Computed values

Cu$_{2}$CdSnSSe$_{3}$ (Cm, No. 8); r2SCAN meta-GGA; distance from copper to the closest atom in its first coordination shell 2.275 Å; longest Cu bond length in the first coordination shell 2.448 Å
MgCuO2 (Cmme), +1.5% uniaxial strain along [010]; r2SCAN meta-GGA (remark: doubtful: two programs disagree under PBEsol); distance from copper to the closest atom in its first coordination shell 1.947 Å